Simulation summary

r²SCAN run on Sc₂SbO in Pmmn finished: stiffness coefficient c44 = 30.8 GPa, stiffness coefficient c55 = 32.9 GPa, stiffness coefficient c66 = 91.2 GPa
r²SCAN run on GaTi₃B₄ in Pmmm finished: stiffness coefficient c44 = 205 GPa, stiffness coefficient c55 = 205 GPa, stiffness coefficient c66 = 220 GPa
r²SCAN run on CuTi₃C in Cmcm finished: stiffness coefficient c44 = 80.3 GPa, stiffness coefficient c55 = 87.7 GPa, stiffness coefficient c66 = 72.8 GPa
r2SCAN+rVV10 run on C₇H₈Br₂ in P1̄ finished: stiffness coefficient c11 = 13.3 GPa, stiffness coefficient c12 = 8.3 GPa, stiffness coefficient c13 = 8.0 GPa, stiffness coefficient c22 = 14.3 GPa, stiffness coefficient c23 = 8.2 GPa, stiffness coefficient c33 = 15.4 GPa